DFT results

Q: What does r2SCAN meta-GGA give for the (110) surface of Ba2BiO4 (space group I4/mmm)?
A: The IP is 4.78 eV.

Task: estimate the r2SCAN meta-GGA result for the (1 1 0) surface plane of zincblende BeSe.
Answer: IP 6.22 eV

Q: What does r2SCAN meta-GGA give for the (2 1 1) surface plane of cubic Ba2CrOsO6 (space group Fm-3m)?
A: The IP is 3.93 eV.

Task: estimate the r²SCAN+rVV10 result for the (1 0 -1) surface plane of monoclinic ordered In0.5Ga0.5S (space group P2/m).
Answer: IP 6.21 eV

Task: estimate the r²SCAN+rVV10 result for the (0 1 0) surface plane of orthorhombic Ag2S3 (space group Fdd2).
Answer: IP 5.29 eV

Q: What does r2SCAN meta-GGA give for the (1 1 1) surface plane of monoclinic AgGeSbSe3 (space group P21/c)?
A: The IP is 5.13 eV.

Task: estimate the r2SCAN meta-GGA result for the (1 0 0) surface plane of cubic AcAs (space group Fm-3m).
Answer: IP 3.69 eV

Q: What does r²SCAN+rVV10 give for the (1 1 2) surface plane of tetragonal ordered Mg0.5Zn0.5Te (space group P-4m2)?
A: The IP is 5.75 eV.